{"compound": "Cu2SiSSe2", "space_group": "Cmc2_1", "method": "DFT (PBEsol)", "volume [Å³/atom]": 19.0}
{"compound": "KTlCl4(001) surface", "space_group": "I4_1/a", "system": "3.8 Å thin film", "method": "PBEsol+D3(BJ)", "remark": "doubtful: it includes the strain energy of another functional's geometry", "surface energy [J/m2]": 0.25}
{"compound": "ordered In0.5Ga0.5P(11-20) surface", "space_group": "R-3m", "system": "4.0 Å thin film", "method": "HSE06 hybrid DFT", "electron affinity [eV]": 4.03}
{"compound": "Sr3Pd2As3", "space_group": "Cmcm", "method": "HSE06 hybrid DFT", "density of states within about 0.4 eV of the Fermi level [states/eV per atom]": 0.281}
{"compound": "CrRh2Te4", "space_group": "C2/m", "system": "(001) surface, 5.9 Å film", "method": "DFT-LDA", "remark": "doubtful: it includes the strain energy of another functional's geometry", "surface energy [J/m2]": 1.21}
{"compound": "CoPS", "space_group": "Pca21", "system": "(100) surface, 8.0 Å film", "method": "r2SCAN meta-GGA", "surface energy [J/m2]": 1.34}
{"compound": "BaSr2O3", "space_group": "Immm", "system": "(100) surface, 3.7 Å film", "method": "HISS", "computed smallest direct gap [eV]": 3.388}
{"compound": "Rb4MnBr6", "space_group": "R-3c", "system": "neutral hydrogen interstitial (H_i), periodic cell with 44 atoms", "method": "r2SCAN meta-GGA", "largest shift of a host atom [Å]": 0.737}
{"compound": "CsHg2GaSe4", "space_group": "I222", "method": "DFT (PBEsol)", "hole mass (harmonic mean over directions) [m_e]": 1.261, "shear modulus (Hill average) [GPa]": 8.97, "Young's modulus (Hill average) [GPa]": 22.82, "Poisson's ratio (Hill average)": 0.272, "longitudinal speed of sound in a polycrystal [km/s]": 2.170}
{"compound": "ordered W0.5Mo0.5STe", "system": "neutral missing sulfur atom (v_S) (next to 2 Mo and 1 W) in a sheet, 36-atom supercell, elemental reference states", "method": "PET-OMat-S (machine-learned potential)", "defect formation energy [eV]": 3.34}
{"compound": "PtGe2 (platinum digermanide)", "system": "slab model of the (110) surface, thickness ~11 Å, Pd replacing the outermost Pt atoms", "method": "DFT (PBEsol)", "work function [eV]": 4.66}
{"compound": "Al3BAs4", "space_group": "Cm", "method": "GAM", "bulk modulus [GPa]": 70}
{"compound": "Sr2CoWO6 (strontium cobalt tungstate)", "space_group": "I4/m", "system": "(100) facet, 5.5 Å thin film", "method": "HISS", "remark": "not the ground state", "largest spin moment on one atom [μB]": 2.499}
{"compound": "Ba4SrB3N6", "space_group": "Im-3m", "system": "neutral oxygen interstitial (O_i), 28-atom supercell, elemental reference states", "method": "HSE06 hybrid DFT", "remark": "doubtful: it includes the strain energy of another functional's geometry", "defect formation energy [eV]": -5.92}
{"compound": "BaLaPd2As2", "space_group": "P-3m1", "system": "neutral oxygen interstitial (O_i), 24-atom supercell, elemental reference states", "method": "r2SCAN meta-GGA", "defect formation energy [eV]": -2.50}
{"compound": "NiAs-type SnCu", "space_group": "P6_3/mmc", "system": "tin-site palladium (Pd_Sn), with 6.25% palladium", "method": "r2SCAN+SOC", "density of states within about 0.4 eV of the Fermi level [states/eV per atom]": 0.336}
{"compound": "Pt3AgCu8(001) surface", "space_group": "C2/m", "system": "19.2 Å thin film", "method": "r2SCAN meta-GGA", "density of states within about 0.2 eV of the Fermi level [states/eV per atom]": 0.327}
{"compound": "Sc2Pd2Sn", "space_group": "P4/mbm", "method": "SCAN+rVV10", "computed band gap [eV]": 0.00}
{"compound": "Sr2PdAg(010) surface", "space_group": "P2_1/m", "system": "9.2 Å thin film", "method": "r2SCAN+SOC", "remark": "doubtful: it includes the strain energy of another functional's geometry", "surface energy [J/m2]": 0.68}
{"compound": "Sc2MoGa5", "space_group": "I4mm", "method": "DFT-LDA", "density of states within about 0.4 eV of the Fermi level [states/eV per atom]": 0.440}
{"compound": "WNi8(001) surface", "space_group": "I4/mmm", "system": "5.3 Å thin film", "method": "WC", "work function [eV]": 4.56}
{"compound": "Y2GeCl2", "space_group": "P-3m1", "method": "r2SCAN+D3(BJ)", "computed smallest direct gap [eV]": 0.739}
{"compound": "Ta2Ir2AlSb", "space_group": "I-42d", "system": "(110) surface, 6.4 Å film", "method": "TASK", "work function [eV]": 4.02}
{"compound": "MgWO4 (magnesium tungstate)", "space_group": "C2/c", "system": "freestanding sheet, 1-layer", "method": "vdW-DF-cx", "hole mass (harmonic mean over directions) [m_e]": 1.013}